Computed values

[r²SCAN+rVV10] OH-terminated m-HfO2(-111) (terminal OH: 2.3 nm⁻², bridging OH: 2.3 nm⁻²), surface O atom (bonded to Hf, and to P of the adsorbate; 0.1 Å above the adsorbate-free surface's top heavy atom) beside reacted PCl3 (split into Cl2P (on Hf and O) and Cl (on Hf)), coverage 0.76 per nm² (remark: other products may be lower): length of the O–Hf bond = 2.11 Å, interatomic distance of the O-P bond (substrate to adsorbate) = 1.54 Å